1. indium gallium oxide (amorphous, 1 In per 2 Ga), O atom (bonded to 2 In and 2 Ga; 4.00 Å from the defect) at interstitial H (charge +1; as a hydroxyl; nearest metals Ga at 2.4 Å, Ga at 2.5 Å, In at 2.5 Å, Ga at 2.6 Å and In at 2.8 Å): DFT (r2SCAN) (remark: such values missed their lab check; a learned potential made the glass) ¹⁷O quadrupolar coupling constant C_Q -2.52 MHz, electric field gradient asymmetry parameter 0.50